Formula; Space group; System; Functional; Remark; Result
Y2VO5; C2/c; W substituting for Y (6-fold site), 1 in 8; HISS; -; "calculated gap between filled and empty levels 1.597 eV; net spin moment of the cell 7 μB; largest spin moment on one atom 1.498 μB"
Ru₂PtNiAl₄(11-20) surface; R-3m; slab thickness = 10.5 Å; MS-B86bl; doubtful; density of states within about 0.2 eV of the Fermi level 0.377 states/eV per atom